hybrid DFT (HSE06) predicts that Ca3SbPO8 in R3m has a calculated smallest direct gap of 5.098 eV.